Computed values

NiTeO3 in Pnma by PBE+U → formation energy -1.4 eV per atom
Mo$_2$C in Pbcn, uniaxially strained by -1.5% along [100] by PET-MAD-S 1.6 (machine-learned potential) → E$_{strained}$ − E$_{unstrained}$ 1.657 meV atom⁻¹, uniaxial stress σ (positive in tension) -3.002 GPa